| Compound | Space group | Functional | Density [g/cm³] | Energy above competing phases [meV/atom] | Cohesive energy [eV/atom] | States at Fermi level [per eV per atom] |
|---|---|---|---|---|---|---|
| VSi | No. 198 | r2SCAN | 5.02 | 104 | 5.12 | 0.42 |
| Sc<sub>2</sub>Ta<sub>3</sub>Ir<sub>5</sub> | No. 63 | r2SCAN | 16.07 | 48 | 7.55 | 0.32 |